Computed values

HSE06 hybrid DFT predicts that potassium yttrium copper bromide (KYCuBr₅) in C2/c, No. 15 has a calculated Eg (direct) of 3.63 eV and a calculated electronic band gap Eg with SOC included of 3.61 eV.